Q: What does r²SCAN+rVV10 give for a surface Si atom (bonded to 3 Si, and to Si of the adsorbate; 0.4 Å below the adsorbate-free surface's top heavy atom) beside intact adsorbed SiH2(NEt2)2 on bare (100)-oriented silicon surface with asymmetric dimers in a primitive (2×2) pattern (coverage 0.42 × 10¹⁴ cm⁻²) (remark: partly dissociated, with a bond stretched by over 18%; at best metastable, as a reacted form is lower)?
A: The shortest bond length Si-Si is 2.33 Å, the longest bond length Si-Si is 2.38 Å and the bond length Si-Si (to the adsorbate) is 2.38 Å.